First-principles data

Calculations on K2Sr2PbO5 (C2/m) with r2SCAN yield an atomic volume of 16.6 Å³/atom.